* amorphous In-Ga oxide (In:Ga = 1:1), O atom (bonded to 3 In and 1 Ga at 2.05 to 2.23 Å), defect-free, quenched sample 1: HSE06 on r2SCAN geometries (remark: such values missed their lab check; a learned potential made the glass) C_Q (e²qQ/h) of ¹⁷O 1.60 MHz